zinc oxide, Na_Zn–S_O complex, charge 0, spin 1/2, about C3v symmetry, nucleus: Zn with 4 O at 1.94 to 2.01 Å, 5.04 Å from the atom with the most spin, mean of 3 alike | HSE06 (remark: this charge is never the stable one; the isotropic part lacks core polarization) | isotropic ⁶⁷Zn hyperfine coupling a -2.63 MHz | axial ⁶⁷Zn hyperfine coupling b (A∥ = a + 2b) 0.38 MHz
InGaZnO4 (P2/m), W on In's site, Ga and Zn ordered in rows, charge +2, spin 1/2, on the In site with 6 O at a mean 2.19 Å, about Ci symmetry, nucleus: Zn with 4 O at 1.96 to 2.06 Å, 3.58 Å from the atom with the most spin, mean of 2 alike | r2SCAN on HSE06 geometries (remark: sensitive to the k-mesh; the isotropic part lacks core polarization) | isotropic ⁶⁷Zn hyperfine coupling a 4.70 MHz | axial ⁶⁷Zn hyperfine coupling b (A∥ = a + 2b) 0.28 MHz
α-Al2O3 (R-3c), Ca on Al's site next to Zn on Al's site, charge -1, spin 1/2, about C1 symmetry, nucleus: Zn with 5 O at 1.90 to 2.25 Å, part of the defect, 2.33 Å from the atom with the most spin | HSE06 (remark: the isotropic part lacks core polarization) | isotropic ⁶⁷Zn hyperfine coupling a -17.8 MHz | axial ⁶⁷Zn hyperfine coupling b (A∥ = a + 2b) -2.02 MHz